Calculations on a sheet of Hf3S2SeTe3 (P31m, trigonal) (1 layer) with r2SCAN+D3(BJ) yield an average nearest-neighbour interatomic distance of 2.668 Å, a thickness between the outermost atoms of 3.320 Å and an a-axis length of 6.632 Å.

With r2SCAN, we obtain for PtAuB2 (F222, orthorhombic) an average nearest-neighbour interatomic distance of 1.938 Å, a mean interatomic distance between platinum and its 4 nearest neighbouring atoms of 2.204 Å and a mean interatomic distance between gold and its 4 nearest neighbouring atoms of 2.204 Å.

With r2SCAN, we obtain for the (001) facet of Hf3AuGa3 (C2/m, monoclinic) (12.5 Å film) an average nearest-neighbour interatomic distance of 2.607 Å, a vertical distance between the film's topmost and bottommost nuclei of 11.02 Å and a smallest interatomic separation of 2.441 Å.

With r2SCAN+D3(BJ), we obtain for a sheet of Sb2S2Te (R3m, rhombohedral) (3 layers) an average nearest-neighbour interatomic distance of 2.820 Å, a thickness between the outermost atoms of 25.84 Å and a mean layer spacing of 9.606 Å.

Calculations on the (100) surface of ZrRh2 (Pnma) (8.3 Å film) with PBEsol yield an average nearest-neighbour interatomic distance of 2.631 Å, a vertical distance between the film's topmost and bottommost nuclei of 7.002 Å and a smallest interatomic separation of 2.566 Å.

Calculations on the (11-20) facet of CoCu6Al (R-3m, rhombohedral) (4.0 Å film) with PBEsol yield an average nearest-neighbour interatomic distance of 2.425 Å, a vertical distance between the film's topmost and bottommost nuclei of 2.298 Å and a smallest interatomic separation of 2.368 Å.

Calculations on the (100) facet of ordered Cd0.6Zn0.4Te (I-4m2, tetragonal) (8.9 Å film) with HSE06 yield an average nearest-neighbour interatomic distance of 2.695 Å, a vertical distance between the film's topmost and bottommost nuclei of 7.330 Å and a smallest interatomic separation of 2.612 Å.

With PBEsol, we obtain for the (11-20) facet of Fe3CoNi (R3m, rhombohedral) (6.1 Å film) (remark: not the ground state) an average nearest-neighbour interatomic distance of 2.370 Å, a vertical distance between the film's topmost and bottommost nuclei of 5.125 Å and a smallest interatomic separation of 2.296 Å.

With r2SCAN, we obtain for the (110) facet of YGe3 (Cmcm, orthorhombic) (3.9 Å film) an average nearest-neighbour interatomic distance of 2.504 Å, a vertical distance between the film's topmost and bottommost nuclei of 2.520 Å and a smallest interatomic separation of 2.423 Å.

Calculations on a (001) film of CaInF6 (about 13 Å thick, with Cl for the outermost F) with PBEsol yield an average nearest-neighbour interatomic distance of 2.123 Å, a thickness between the outermost atoms of 13.71 Å and a nearest-neighbor distance between a substituted site and the rest of the film of 2.564 Å.

Calculations on the (010) facet of BaS2 (C2/c, monoclinic) (4.7 Å film) with PBEsol yield an average nearest-neighbour interatomic distance of 2.410 Å, a vertical distance between the film's topmost and bottommost nuclei of 2.911 Å and a smallest interatomic separation of 2.095 Å.

Calculations on the (110) facet of Pt2NiCu3 (C2/m, monoclinic) (10.1 Å film) with r2SCAN yield an average nearest-neighbour interatomic distance of 2.488 Å, a vertical distance between the film's topmost and bottommost nuclei of 9.073 Å and a smallest interatomic separation of 2.397 Å.

Calculations on the (010) surface of SrYAuSe3 (P21/m) (10.2 Å film) with HSE06 yield an average nearest-neighbour interatomic distance of 2.694 Å, a vertical distance between the film's topmost and bottommost nuclei of 10.90 Å and a smallest interatomic separation of 2.464 Å.

Calculations on the (100) facet of Ti2Co3Al (Cmmm, orthorhombic) (6.2 Å film) with r2SCAN (remark: doubtful) yield an average nearest-neighbour interatomic distance of 2.473 Å, a vertical distance between the film's topmost and bottommost nuclei of 4.252 Å and a smallest interatomic separation of 2.397 Å.

Calculations on the (10-10) surface of Sc3RhPd2Ga3 (P-62m) (19.0 Å film) with r2SCAN yield an average nearest-neighbour interatomic distance of 2.656 Å, a vertical distance between the film's topmost and bottommost nuclei of 17.15 Å and a smallest interatomic separation of 2.590 Å.

Calculations on a sheet of Mo2ReS5Te (Cm, monoclinic) (1 layer) with r2SCAN+D3(BJ) yield an average nearest-neighbour interatomic distance of 2.412 Å, a thickness between the outermost atoms of 3.454 Å, an a-axis length of 3.213 Å and a unit-cell edge length b of 17.02 Å.

With HSE06+D3, we obtain for a sheet of Sb4STe5 (Cm) (1 layer) an average nearest-neighbour interatomic distance of 2.847 Å, a thickness between the outermost atoms of 7.525 Å, an a-axis length of 4.180 Å and a unit-cell edge length b of 7.262 Å.

With r2SCAN, we obtain for the (10-10) facet of Cu5Si (P-62m, hexagonal) (11.4 Å film) an average nearest-neighbour interatomic distance of 2.449 Å, a vertical distance between the film's topmost and bottommost nuclei of 9.987 Å and a smallest interatomic separation of 2.383 Å.

With HSE06, we obtain for the (101) surface of Rb2TeAt6 (I4/m) (13.5 Å film) an average nearest-neighbour interatomic distance of 3.218 Å, a vertical distance between the film's topmost and bottommost nuclei of 10.87 Å and a smallest interatomic separation of 3.026 Å.

Calculations on the (11-20) facet of Pb4SnS2Se3 (R-3m, rhombohedral) (8.5 Å film) with r2SCAN yield an average nearest-neighbour interatomic distance of 2.758 Å, a vertical distance between the film's topmost and bottommost nuclei of 6.616 Å and a smallest interatomic separation of 2.730 Å.

With HSE06, we obtain for the (11-20) facet of BaCu2Se2 (P-3m1, trigonal) (4.2 Å film) an average nearest-neighbour interatomic distance of 2.527 Å, a vertical distance between the film's topmost and bottommost nuclei of 2.295 Å and a smallest interatomic separation of 2.370 Å.

With r2SCAN, we obtain for the (100) facet of ThOsSi3 (I4mm, tetragonal) (6.3 Å film) an average nearest-neighbour interatomic distance of 2.500 Å, a vertical distance between the film's topmost and bottommost nuclei of 4.381 Å and a smallest interatomic separation of 2.285 Å.

Calculations on the (100) facet of BaRhIrSn2 (I-4m2, tetragonal) (8.9 Å film) with r2SCAN yield an average nearest-neighbour interatomic distance of 2.741 Å, a vertical distance between the film's topmost and bottommost nuclei of 7.486 Å and a smallest interatomic separation of 2.538 Å.

Calculations on the (10-10) facet of MgLaPd2Ge2 (P-3m1, trigonal) (3.7 Å film) with r2SCAN yield an average nearest-neighbour interatomic distance of 2.578 Å, a vertical distance between the film's topmost and bottommost nuclei of 2.531 Å and a smallest interatomic separation of 2.392 Å.